{"compound": "Na2PtC2", "space_group": "P-3m1", "system": "(11-20) surface, ending in Na2PtC2 over Na2PtC2", "method": "r2SCAN", "specific surface energy [J m-2]": 0.51}
{"compound": "In2MgSc3", "space_group": "C2/m", "system": "(310) surface plane, terminated by In2MgSc3 over In2MgSc3", "method": "r2SCAN", "specific surface energy [J m-2]": 1.13}
{"compound": "rock-salt AgCl", "space_group": "Fm-3m", "system": "(311) surface, ending in half a plane of Ag over Cl", "method": "r2SCAN", "specific surface energy [J m-2]": 0.28}
{"compound": "IrZrSi", "space_group": "Pnma", "system": "(001) surface plane, terminated by Zr over Si", "method": "r2SCAN", "specific surface energy [J m-2]": 2.60}
{"compound": "Pt2Mo-type Ni2Mo", "system": "(001) surface plane, terminated by Ni over Mo", "method": "r2SCAN", "specific surface energy [J m-2]": 2.86}
{"compound": "Eu2W3O12", "space_group": "C2/c", "system": "(010) surface, ending in 4 O over 2 O", "method": "r2SCAN", "specific surface energy [J m-2]": 0.50}
{"compound": "Al3LaCaO7", "space_group": "P2_1", "system": "(001) surface plane, terminated by O over LaAlO", "method": "r2SCAN", "specific surface energy [J m-2]": 1.46}
{"compound": "Sn2CaO4", "space_group": "Imma", "system": "(110) surface plane, terminated by half a layer of Sn over O", "method": "r2SCAN", "specific surface energy [J m-2]": 0.78}
{"compound": "VO", "space_group": "Pmmn", "system": "(101) surface plane, terminated by VO over VO", "method": "r2SCAN+U", "specific surface energy [J m-2]": 1.37}
{"compound": "PdBaS2", "space_group": "Cmcm", "system": "(130) surface plane, terminated by S over BaS", "method": "r2SCAN+rVV10", "specific surface energy [J m-2]": 0.70}
{"compound": "B2 InLa", "system": "(111) surface plane, terminated by half a layer of In over La", "method": "r2SCAN", "specific surface energy [J m-2]": 0.91}
{"compound": "La4N2Se3", "space_group": "C2/c", "system": "(110) surface, ending in LaN over Se", "method": "r2SCAN+rVV10", "specific surface energy [J m-2]": 0.96}
{"compound": "RhMg2", "space_group": "I4/mmm", "system": "(103) surface plane, terminated by Mg over Rh", "method": "r2SCAN", "specific surface energy [J m-2]": 1.20}
{"compound": "AgCuS", "space_group": "Pnma", "system": "(010) surface, ending in AgCuS over AgCuS", "method": "r2SCAN", "specific surface energy [J m-2]": 0.34}
{"compound": "SrFePO4F2", "space_group": "P2_1/c", "system": "(010) surface plane, terminated by O over Sr", "method": "r2SCAN+U", "specific surface energy [J m-2]": 0.77}
{"compound": "Nb7Se12", "space_group": "C2/m", "system": "(001) surface plane, terminated by 3 Se over 3 Nb, 3 Se and Nb", "method": "r2SCAN+rVV10", "specific surface energy [J m-2]": 0.21}
{"compound": "pyrochlore Ti2Lu2O7", "space_group": "Fd-3m", "system": "(110) surface plane, terminated by half a layer of LuTi over 2 O", "method": "r2SCAN", "specific surface energy [J m-2]": 1.07}
{"compound": "ZnCuPt2", "space_group": "I4/mmm", "system": "(001) surface plane, terminated by half a layer of CuZn over 2 Pt", "method": "r2SCAN", "specific surface energy [J m-2]": 1.95}
{"compound": "Ti5C4O", "space_group": "R-3m", "system": "(10-110) surface plane, terminated by Ti5C4O over Ti5C4O", "method": "r2SCAN", "specific surface energy [J m-2]": 1.64}
{"compound": "Cs2Ni(NO3)4", "space_group": "P-1", "system": "(010) surface, ending in half a plane of O over half a plane of O, half a plane of O, N, half a plane of O and N", "method": "r2SCAN+U", "specific surface energy [J m-2]": 0.28}
{"compound": "K2PbNi(NO2)6", "space_group": "Fm-3", "system": "(100) surface, ending in 2 O over half a plane of K and N", "method": "r2SCAN+U", "specific surface energy [J m-2]": 0.30}
{"compound": "SrSi6", "space_group": "Cmcm", "system": "(110) surface plane, terminated by 2 Si over 2 Si and Sr", "method": "r2SCAN", "specific surface energy [J m-2]": 0.77}
{"compound": "Sn2PdMgSr", "space_group": "P4/nmm", "system": "(101) surface plane, terminated by Sr over MgSn", "method": "r2SCAN", "specific surface energy [J m-2]": 0.81}
{"compound": "LaPd2Ge2", "space_group": "I4/mmm", "system": "(101) surface, ending in half a plane of La over Pd", "method": "r2SCAN", "specific surface energy [J m-2]": 1.26}
{"compound": "Cu2C5NH4SCl", "space_group": "Pc", "system": "(010) surface plane, terminated by Cl over Cu and Cu", "method": "r2SCAN", "specific surface energy [J m-2]": 0.23}
{"compound": "PdCoP", "space_group": "P4/nmm", "system": "(001) surface plane, terminated by Pd over P", "method": "r2SCAN", "specific surface energy [J m-2]": 1.47}
{"compound": "Ta2Ti4C5", "space_group": "C2/m", "system": "(131) surface plane, terminated by Ta2Ti4C5 over Ta2Ti4C5", "method": "r2SCAN", "specific surface energy [J m-2]": 2.12}
{"compound": "ScTe", "space_group": "P6_3/mmc", "system": "(0001) surface plane, terminated by half a layer of Te over Sc", "method": "r2SCAN", "specific surface energy [J m-2]": 0.90}
{"compound": "Al4La2O9", "space_group": "Pbam", "system": "(010) surface plane, terminated by La over 2 O and Al", "method": "r2SCAN", "specific surface energy [J m-2]": 1.29}
{"compound": "IrAgF6", "space_group": "R-3", "system": "(01-12) surface plane, terminated by F over 2 F", "method": "r2SCAN", "specific surface energy [J m-2]": 0.13}
{"compound": "NbCrN", "space_group": "P4/nmm", "system": "(111) surface plane, terminated by NbN over Cr", "method": "r2SCAN", "specific surface energy [J m-2]": 2.42}
{"compound": "CuEuP", "space_group": "P6_3/mmc", "system": "(10-11) surface plane, terminated by half a layer of Eu over Cu", "method": "r2SCAN", "specific surface energy [J m-2]": 1.11}